DFT results

| compound | space group | case | theory | remark | result | experimental value |
|---|---|---|---|---|---|---|
| molybdenum(IV) sulfide (MoS2) | - | isolated sheet, biaxially strained in-plane by +1.5% | DFT-LDA | - | electron affinity 4.57 eV | - |
| Zn2PI | P3m1 | - | PET-OMat-S (machine-learned potential) | without LO-TO splitting | highest optical phonon frequency at Γ 344 cm^-1 | - |
| B31 rhodium monogermanide | - | (100) facet, 5.7 Å thin film | GGA-PBEsol | doubtful | average DOS within approximately ±0.2 eV of the Fermi level 0.678 states/eV per atom | - |
| wurtzite indium(III) nitride | - | (11-20) facet, 9.0 Å thin film | GGA-PBE | - | electron affinity 4.95 eV | InN (P63mc): electron affinity 5.7 eV |
| LiYS2 | R-3m | (11-20) facet, 5.8 Å thin film | GLLB-SC | - | calculated direct gap Eg,dir 3.187 eV | - |
| Nb5V2 | C2/m | (100) facet, 4.6 Å thin film | GGA-PBEsol | - | mean nearest-neighbor separation 2.453 Å; slab thickness d between the centres of the outermost atoms 3.491 Å; min. internuclear distance 2.341 Å | - |
| ordered Sb2Se1.5Te1.5 | P-1 | P replacing Se (6-fold site), 1-in-9 replacement | PBE+D3(BJ) | - | substitution energy 1.05 eV | - |
| C15 NbCr2 | Fd-3m | Mo substituting for Cr, 1 in 16 | r2SCAN meta-GGA | - | substitution energy 0.08 eV | - |
| Ti2Mo3 | C2/m | (100) facet, 12.7 Å thin film | PET-MAD-S 1.6 (machine-learned potential) | - | surface energy per unit area 2.59 J/m2 | - |
| boron nitride (BN) | P-6m2 | isolated sheet, number of layers: 3 | DFT-LDA | - | cleavage energy Ecl 0.19 J/m2 | - |
| HfTiSi4 | F222 | (110) surface, 8.5 Å film | GGA-PBE | - | vacuum work function 4.09 eV | - |
| Al6C3N2 | R-3m | - | r2SCAN meta-GGA | - | calculated gap between the highest occupied and lowest unoccupied levels 0.000 eV | - |
| ordered Ge2.5Si0.5N4 | I-4 | neutral Ge vacancy (site 1 of 2), vs. pure elements, 28 atoms/cell | GGA-PBE | - | formation enthalpy 7.74 eV | - |
| In4Ga4As7P | Pm | - | PET-OMAD-S+D3(BJ) (machine-learned potential) | - | Voigt–Reuss–Hill shear modulus 30.04 GPa; E_VRH 77.97 GPa; frequency of the highest optical mode at Γ in the computed cell 341.3 cm^-1; E_mix (ref. InGaAs2 and InGaP2, both Amm2) 2.053 meV atom⁻¹; Poisson's ratio (Hill) 0.298; estimated Vickers hardness (empirical correlation) 4.537 GPa | - |
| Zn2Cd6S3Se5 | Cm | - | PET-OMat-S (machine-learned potential) | - | bulk modulus K 50 GPa | - |
| tungsten(IV) selenide (WSe2) | - | isolated sheet | GFN1-xTB (tight binding) | - | calculated maximum gap around the Fermi energy 2.041 eV; calculated gap between the highest occupied and lowest unoccupied levels 2.041 eV | - |